First-principles data

We ran LAK on r2SCAN geometries on an O atom (bonded to 1 In, 1 Ga and 2 Zn; 3.00 Å from the defect) at an O vacancy holding two H (charge +2; as one H on metal and a hydroxyl; the missing O was bonded to 1 In, 1 Ga and 1 Zn; nearest metals Zn at 1.9 Å, Ga at 2.1 Å, In at 2.9 Å, Ga at 3.3 Å and Ga at 3.3 Å) in amorphous In-Ga-Zn oxide (In:Ga:Zn = 1:2:1) (remark: such values missed their lab check; a learned potential made the glass) and found that its quadrupole coupling C_Q of ¹⁷O is 2.66 MHz. We ran r²SCAN on an O atom (bonded to 2 Ga and 1 Zn; 2.86 Å from the defect) at an O vacancy (charge +2; the missing O was bonded to 2 In and 1 Ga; nearest metals Ga at 2.1 Å, In at 2.3 Å, In at 3.2 Å, In at 3.2 Å and Zn at 4.0 Å) in amorphous InGaZnO4 of low density (4.75 g/cm³) (remark: such values missed their lab check; a learned potential made the glass; includes a lasting rearrangement of the glass) and found that its quadrupole coupling C_Q of ¹⁷O is 5.11 MHz and its field-gradient asymmetry η is 0.28. When an O atom (bonded to 2 In and 1 Zn at 1.92 to 2.11 Å) in amorphous In-Zn-O with In:Zn = 1:1 (non-defective cell, melt-quench realization 5) is calculated with r2SCAN with semicore states (remark: such values missed their lab check; a learned potential made the glass), the quadrupole coupling C_Q of ¹⁷O is 3.28 MHz. When an O atom (bonded to 2 In and 1 Zn; to 2 In and 2 Zn without the defect; 2.19 Å from the defect) at an O vacancy (charge +2; the missing O was bonded to 2 In and 2 Zn; nearest metals In at 2.4 Å, In at 2.5 Å, Zn at 2.5 Å, Zn at 2.9 Å and Zn at 2.9 Å) in amorphous In-Zn-O with In:Zn = 1:3 is calculated with HSE06 on r2SCAN geometries (remark: such values missed their lab check; a learned potential made the glass), the quadrupole coupling C_Q of ¹⁷O is 5.15 MHz. When an O atom (bonded to 1 Ga and 3 Zn at 1.85 to 2.29 Å) in amorphous Ga-Zn-O with Ga:Zn = 1:1 (non-defective cell, melt-quench realization 5) is calculated with LAK on r2SCAN geometries (remark: such values missed their lab check; a learned potential made the glass), the quadrupole coupling C_Q of ¹⁷O is -3.20 MHz. When an O atom (bonded to 2 In, 1 Ga and 1 Zn at 1.97 to 2.33 Å) in amorphous InGaZnO_x (In/Ga/Zn molar ratio 5/1/3) (non-defective cell, melt-quench realization 5) is calculated with r2SCAN with semicore states (remark: such values missed their lab check; a learned potential made the glass), the quadrupole coupling C_Q of ¹⁷O is 2.28 MHz. When an O atom (bonded to 3 Ga at 1.82 to 2.00 Å) in amorphous form of Ga2O3 (non-defective cell, melt-quench realization 5) is calculated with LAK on r2SCAN geometries (remark: such values missed their lab check; a learned potential made the glass), the quadrupole coupling C_Q of ¹⁷O is 5.66 MHz. We ran HSE06 on r2SCAN geometries on an O atom (bonded to 3 In and 1 Ga; 3.08 Å from the defect) at two interstitial H from a split H2 (charge 0; as one H on metal and a hydroxyl; the metals nearest to either H are In at 1.7 Å, Zn at 2.5 Å, Ga at 2.6 Å, In at 2.6 Å and Ga at 3.0 Å) in amorphous InGaZnO_x (In/Ga/Zn molar ratio 2/1/1) (remark: such values missed their lab check; a learned potential made the glass; the structure isn't a minimum in HSE06; the sign means little, as η is near 1) and found that its quadrupole coupling C_Q of ¹⁷O is 1.97 MHz. When an O atom (bonded to 2 In and 1 Ga; 3.00 Å from the defect) at an O vacancy holding one H (charge -1; as H on metal; the missing O was bonded to 2 In and 1 Ga; nearest metals Ga at 1.9 Å, In at 2.3 Å, In at 2.5 Å, In at 3.6 Å and Ga at 3.7 Å) in amorphous In-Ga-O with In:Ga = 1:1 is calculated with LAK on r2SCAN geometries (remark: such values missed their lab check; a learned potential made the glass; it may ionize in a larger cell; metals trap two of the electrons, and in HSE06 such forms are almost never as stable as charge +1), the quadrupole coupling C_Q of ¹⁷O is 3.58 MHz. When an O atom (bonded to 2 In and 2 Zn; 3.17 Å from the defect) at interstitial H (charge -1; as a hydroxyl; nearest metals Zn at 2.4 Å, Zn at 2.5 Å, Zn at 2.5 Å, Zn at 2.6 Å and In at 3.0 Å) in amorphous In-Zn-O with In:Zn = 2:1 is calculated with HSE06 on r2SCAN geometries (remark: such values missed their lab check; a learned potential made the glass; it may ionize in a larger cell; metals trap two of the electrons, and in HSE06 such forms are almost never as stable as charge +1), the quadrupole coupling C_Q of ¹⁷O is 2.13 MHz. We ran r²SCAN on an O atom (bonded to 1 Ga and 2 Zn; 2.95 Å from the defect) at interstitial H (charge -1; as H on metal; nearest metals Ga at 1.5 Å, Ga at 3.3 Å, Zn at 3.3 Å, Ga at 3.3 Å and Ga at 3.4 Å) in amorphous Ga-Zn-O with Ga:Zn = 2:1 (remark: such values missed their lab check; a learned potential made the glass; usually not the lowest form at this charge; includes a lasting rearrangement of the glass) and found that its quadrupole coupling C_Q of ¹⁷O is 4.39 MHz and its field-gradient asymmetry η is 0.71. We ran LAK on r2SCAN geometries on an O atom (bonded to 1 Ga and 3 Zn; 3.16 Å from the defect) at interstitial H (charge -1; as a hydroxyl; nearest metals Zn at 2.2 Å, Zn at 2.4 Å, Ga at 2.4 Å, Zn at 2.7 Å and Zn at 2.8 Å) in amorphous InGaZnO_x (In/Ga/Zn molar ratio 1/3/6) (remark: such values missed their lab check; a learned potential made the glass; metals trap two of the electrons, and in HSE06 such forms are almost never as stable as charge +1; includes a lasting rearrangement of the glass) and found that its quadrupole coupling C_Q of ¹⁷O is 3.10 MHz.